DFT results

Formula, Space group, System, Functional, Remark, Result
monoclinic HfO2, P21/c, "Hg on Hf's site, charge -1, spin 1/2, about C1 symmetry, nucleus: O with 2 Hf at 2.06 to 2.08 Å and 1 Hg at 2.21 Å, with the most spin", DD-PBE0 on HSE06 geometries, -, isotropic ¹⁷O hyperfine constant A_iso -49.0 MHz; anisotropic part b of the ¹⁷O hyperfine interaction (A∥ = a_iso + 2b) -59.1 MHz; ¹⁷O C_Q -7.81 MHz; Voronoi spin population of the atom 0.360 electrons
monoclinic zirconia, "P21/c, No. 14", "point defect Tc_Zr, charge -1, spin 1, about C1 symmetry, nucleus: O with 2 Zr at 2.00 to 2.13 Å and 1 Tc at 2.02 Å, 2.02 Å from the atom with the most spin", r2SCAN on HSE06 geometries, in a test radical the isotropic part was over 25% off the all-electron value, isotropic ¹⁷O hyperfine constant A_iso -2.60 MHz; anisotropic part b of the ¹⁷O hyperfine interaction (A∥ = a_iso + 2b) -2.83 MHz
α-alumina, -, "Zr_Al-La_Al complex, charge 0, spin 1/2, about C3 symmetry, nucleus: O with 4 Al at 1.85 to 1.99 Å, 3.47 Å from the atom with the most spin, mean of 3 alike", PBEsol on HSE06 geometries, -, isotropic ¹⁷O hyperfine constant A_iso -2.21 MHz; anisotropic part b of the ¹⁷O hyperfine interaction (A∥ = a_iso + 2b) -0.37 MHz; ¹⁷O C_Q 2.10 MHz; Voronoi spin population of the atom 0.007 electrons